HSE predicts that mercury ferrite in #227 has a magnetic moment of 0.0 μB/atom.